Computed values

An O atom (bonded to 2 In and 1 Ga; 3.37 Å from the defect) at interstitial H (charge -1; as a hydroxyl; nearest metals Ga at 2.3 Å, Ga at 2.6 Å, In at 2.9 Å, Ga at 2.9 Å and Zn at 3.0 Å) in a-InGaZnO4 model prepared by cooling at 270 K/ps was studied in r²SCAN (remark: such values missed their lab check; a learned potential made the glass; metals trap two of the electrons, and in HSE06 such forms are almost never as stable as charge +1; includes a lasting rearrangement of the glass), where its quadrupole coupling C_Q of ¹⁷O equals 3.62 MHz and its field-gradient asymmetry η equals 0.86.